DFT results

- polar Pca2₁ phase of ZrO2 with 6.25 cat.% Y and compensating vacancies on 1.56% of O sites, biaxially strained (-2%) (111) film, single Zr30Y2O63 SQS, coherent polarization reversal through the tetragonal structure: r²SCAN (remark: not checked against measurements) polarization switching barrier 27.6 meV per formula unit, reaction energy of polarization switching, E_final − E_initial, without dopant rearrangement 15.8 meV per formula unit, P_s = ΔP/2 along the c axis 48.8 μC cm⁻²
- gas-phase DEA reaction ZrCl3(OAc) + e⁻ → ZrCl2(OAc)⁻ + Cl: B2GP-PLYP-D3(BJ)//ωB97X-D3(BJ) (remark: not checked against measurements; a ground state's spin is unsure) thermodynamic energy threshold E_thr at 0 K 3.86 eV